First-principles data

Ni$_{3}$Ga$_{2}$Sn$_{2}$ in Cm, -1% [100] uniaxial strain
functional: DFT-LDA
density of states N(E) averaged over approximately E$_{F}$ ± 0.2 eV: 0.453 states/eV per atom
strain-induced change in total energy: 0.471 meV/atom
uniaxial stress (tension positive): -0.861 GPa

TaMoS$_{4}$ in P-6m2, biaxial ε$_{∥}$ = +2.4%, (0001) plane
functional: PBE+D3(BJ)
density of states N(E) averaged over approximately E$_{F}$ ± 0.2 eV: 0.406 states/eV per atom
strain-induced change in total energy: 16.22 meV/atom
half-trace of the in-plane stress tensor (compression negative): 6.018 GPa

WTa$_{3}$N$_{4}$ in P2/m
functional: GGA-PBE
density of states N(E) averaged over approximately E$_{F}$ ± 0.2 eV: 0.351 states/eV per atom

Cu$_{6}$GaBi in P-6m2
functional: RPBE
density of states N(E) averaged over approximately E$_{F}$ ± 0.2 eV: 0.307 states/eV per atom

Na$_{2}$ZrWS$_{4}$ in P-6m2, biaxial ε$_{∥}$ = +1%, (11-20) plane
functional: GGA-PBEsol
density of states N(E) averaged over approximately E$_{F}$ ± 0.2 eV: 0.714 states/eV per atom

ZrNiSi$_{2}$ in Pmn2$_{1}$
functional: LDA (VWN)
density of states N(E) averaged over approximately E$_{F}$ ± 0.2 eV: 0.293 states/eV per atom

NiAs-type NiTe
functional: PW91
remark: doubtful
density of states N(E) averaged over approximately E$_{F}$ ± 0.2 eV: 0.533 states/eV per atom
mean carrier speed at the Fermi energy: 5.195 10⁵ m/s

K2MoCl6 in Fm-3m
functional: GGA-PBE
density of states N(E) averaged over approximately E$_{F}$ ± 0.2 eV: 0.554 states/eV per atom
spin polarization near E$_{F}$: 100 %
maximum site-projected spin moment: 1.694 μB

Sr$_{2}$NbSnO$_{6}$ in P4/mmm, under 2.5 GPa pressure
functional: GGA-PBEsol
density of states N(E) averaged over approximately E$_{F}$ ± 0.2 eV: 0.410 states/eV per atom

W$_{2}$MoN$_{3}$ in Amm2, biaxial ε$_{∥}$ = +1.5%, (010) plane
functional: BLYP
density of states N(E) averaged over approximately E$_{F}$ ± 0.2 eV: 0.606 states/eV per atom
strain-induced change in total energy: 10.13 meV/atom
half-trace of the in-plane stress tensor (compression negative): 9.582 GPa

Zn$_{4}$Bi$_{2}$S in P4/mmm
functional: DFT-LDA
density of states N(E) averaged over approximately E$_{F}$ ± 0.2 eV: 0.273 states/eV per atom

TaAs in P-6m2, biaxial ε$_{∥}$ = -3%, (0001) plane
functional: optB88-vdW
density of states N(E) averaged over approximately E$_{F}$ ± 0.2 eV: 0.110 states/eV per atom
strain-induced change in total energy: 24.55 meV/atom
half-trace of the in-plane stress tensor (compression negative): -7.627 GPa

Ta$_{2}$NbWC$_{4}$ in P-6m2, biaxial ε$_{∥}$ = -2%, (0001) plane
functional: SCAN
density of states N(E) averaged over approximately E$_{F}$ ± 0.2 eV: 0.600 states/eV per atom

Ag3Cu3Sn2 in Pmm2
functional: GGA-PBE
density of states N(E) averaged over approximately E$_{F}$ ± 0.2 eV: 0.268 states/eV per atom

AgSn$_{4}$ in P-6m2
functional: RPBE
remark: doubtful
density of states N(E) averaged over approximately E$_{F}$ ± 0.2 eV: 0.401 states/eV per atom

L21 TiNi$_{2}$In, biaxial ε$_{∥}$ = -0.75%, (001) plane
functional: DFT-LDA
density of states N(E) averaged over approximately E$_{F}$ ± 0.2 eV: 0.836 states/eV per atom
mean carrier speed at the Fermi energy: 2.797 10⁵ m/s
strain-induced change in total energy: 0.478 meV/atom
half-trace of the in-plane stress tensor (compression negative): -0.974 GPa

KLaFeTaO6 in F-43m
functional: GGA-PBEsol
density of states N(E) averaged over approximately E$_{F}$ ± 0.2 eV: 0.177 states/eV per atom
spin polarization near E$_{F}$: 7.12 %
maximum site-projected spin moment: 3.694 μB

ZrRu$_{3}$C in Pm-3m, sheared by +1.5% between the [001] and [110] axes
functional: SCAN
density of states N(E) averaged over approximately E$_{F}$ ± 0.2 eV: 0.269 states/eV per atom
strain-induced change in total energy: 1.528 meV/atom
shearing stress (τ): 2.317 GPa

NaCl-type LuN, biaxial ε$_{∥}$ = -0.8%, (001) plane
functional: GGA-PBEsol
density of states N(E) averaged over approximately E$_{F}$ ± 0.2 eV: 0.016 states/eV per atom
strain-induced change in total energy: 2.454 meV/atom
half-trace of the in-plane stress tensor (compression negative): -3.939 GPa

C54-TiSi$_{2}$, biaxial ε$_{∥}$ = +1%, (001) plane
functional: GGA-PBEsol
density of states N(E) averaged over approximately E$_{F}$ ± 0.2 eV: 0.373 states/eV per atom

Ni$_{3}$Pd in Fm-3m
functional: DFT-LDA
density of states N(E) averaged over approximately E$_{F}$ ± 0.2 eV: 1.870 states/eV per atom
spin polarization near E$_{F}$: -54.21 %
maximum site-projected spin moment: 0.586 μB

RbC$_{8}$ in P6/mmm
functional: DFT-LDA
density of states N(E) averaged over approximately E$_{F}$ ± 0.2 eV: 0.240 states/eV per atom

YAl$_{3}$Te$_{4}$ in I422
functional: r²SCAN+rVV10
density of states N(E) averaged over approximately E$_{F}$ ± 0.2 eV: 0.568 states/eV per atom

fcc In
functional: GGA-PBE
density of states N(E) averaged over approximately E$_{F}$ ± 0.2 eV: 0.455 states/eV per atom
mean carrier speed at the Fermi energy: 14.31 10⁵ m/s

Ca2Cl3PSn in P4/mmm, tetragonal
functional: r2SCAN meta-GGA
remark: doubtful: the k-mesh, or the interpolation on it, may be too coarse
density of states N(E) averaged over approximately E$_{F}$ ± 0.2 eV: 0.094 states/eV per atom

CoNi in P63/mmc
functional: GGA-PBEsol
density of states N(E) averaged over approximately E$_{F}$ ± 0.2 eV: 1.022 states/eV per atom
mean carrier speed at the Fermi energy: 3.199 10⁵ m/s
spin polarization near E$_{F}$: -69.85 %
maximum site-projected spin moment: 1.643 μB
experiment: CoNi (Fm-3m): ordered moment = 1.8 μB (for Co, neutron diffraction)

La$_{2}$NiGaSb$_{4}$ in P-4m2
functional: GGA-PBEsol
density of states N(E) averaged over approximately E$_{F}$ ± 0.2 eV: 0.371 states/eV per atom

PtNi$_{3}$Si$_{4}$ in Pm
functional: r2SCAN meta-GGA
density of states N(E) averaged over approximately E$_{F}$ ± 0.2 eV: 0.256 states/eV per atom

NaHg$_{2}$ in Fd-3m, under 2.5 GPa pressure
functional: GGA-PBE
remark: doubtful
density of states N(E) averaged over approximately E$_{F}$ ± 0.2 eV: 0.345 states/eV per atom

Ba2NaOsO6 in Fm-3m
functional: r2SCAN meta-GGA
density of states N(E) averaged over approximately E$_{F}$ ± 0.2 eV: 0.413 states/eV per atom
spin polarization near E$_{F}$: 92.40 %
maximum site-projected spin moment: 0.439 μB

Ti$_{3}$VSi$_{2}$Ge$_{2}$ in Pmmm, under 12 GPa pressure
functional: AM05
density of states N(E) averaged over approximately E$_{F}$ ± 0.2 eV: 0.623 states/eV per atom

Ti$_{2}$NbVN$_{4}$ in C2/m, biaxial ε$_{∥}$ = +3.6%, (001) plane
functional: GGA-PBEsol
density of states N(E) averaged over approximately E$_{F}$ ± 0.2 eV: 0.490 states/eV per atom
strain-induced change in total energy: 43.74 meV/atom
half-trace of the in-plane stress tensor (compression negative): 19.71 GPa